Computed values

r2SCAN+rVV10 predicts that C10H14LiN5O3 in P-1 has an electron mass (at 4° from [101]) of 20 m_e.
r2SCAN meta-GGA gives LiBSe2 in I-42d an electron mass (in the ab plane) of 0.50 m_e and an electron mass (along c) of 0.31 m_e.
r2SCAN+rVV10 gives Rb6HBr3F2 in C2/m an electron mass (at 4° from [101]) of 0.93 m_e and an electron mass (across that direction) of 0.99 m_e.
r2SCAN+U+rVV10 gives Mn2GeI6 in P-31m an electron mass (in the ab plane) of 1.0 m_e and an electron mass (along c) of 2.4 m_e.
r2SCAN+rVV10 predicts that CeKGeS4 in P21 has an electron mass (along b) of 14 m_e.
r2SCAN meta-GGA predicts that ScSrBS4 in P21/m has an electron mass (along b) of 0.80 m_e, an electron mass (at 17° from c) of 0.90 m_e and an electron mass (at 17° from the normal to the bc plane) of 2.7 m_e.
r2SCAN+rVV10 gives HgIBr in Cmc21 an electron mass (along c) of 0.32 m_e, an electron mass (along b) of 0.39 m_e and an electron mass (along a) of 0.63 m_e.
r2SCAN+rVV10 predicts that BiTeO3I in P21/c has an electron mass (along b) of 0.55 m_e, an electron mass (normal to the ab plane) of 0.95 m_e and an electron mass (along a) of 3.4 m_e.
r2SCAN+U predicts that SnMn2PbO8 in Cmmm has an electron mass (along a) of 0.29 m_e, an electron mass (along b) of 0.44 m_e and an electron mass (along c) of 0.56 m_e.
r2SCAN+rVV10 predicts that HgRbSbCl6 in P312 has an electron mass (in the ab plane) of 1.1 m_e and an electron mass (along c) of 1.1 m_e.
r2SCAN meta-GGA predicts that AcTl3As2O6 in P-3m1 has an electron mass (in the ab plane) of 2.3 m_e and an electron mass (along c) of 2.4 m_e.
r2SCAN meta-GGA predicts that Mg2NaKP2 in P4mm has an electron mass (in the ab plane) of 0.24 m_e and an electron mass (along c) of 0.39 m_e.
r2SCAN meta-GGA predicts that UP2O8Cl in C2/m has an electron mass (along a) of 2.4 m_e and an electron mass (along b) of 6.1 m_e.
r2SCAN meta-GGA gives NpBi2Na3S6 in C2/m an electron mass (at 2° from a) of 0.57 m_e, an electron mass (along b) of 0.58 m_e and an electron mass (at 2° from the normal to the ab plane) of 22 m_e.
r2SCAN+U gives Ni2Tl2KF7 in I4/mmm an electron mass (in the ab plane) of 0.62 m_e and an electron mass (along c) of 15 m_e.
r2SCAN+rVV10 predicts that Ca2SiSe4 in Ama2 has an electron mass (along c) of 0.43 m_e, an electron mass (along a) of 0.59 m_e and an electron mass (along b) of 0.69 m_e.